Calculations on an interstitial O2 molecule in amorphous InGaZnO4 (cooled at 270 K/ps) (at a site beside a void where it rests at charge 0 as a triplet O2 molecule, with O bonded to no metal, and O bonded to no metal) with HSE06 (relaxed in HSE06) (remark: a learned potential made the glass; not checked against measurements, and a related check on crystals missed; one site in one model) yield a transition level below conduction band (0/-2) of 0.67 eV, a transition level below conduction band (0/-1) of 1.02 eV and a transition level below conduction band (-1/-2) of 0.32 eV.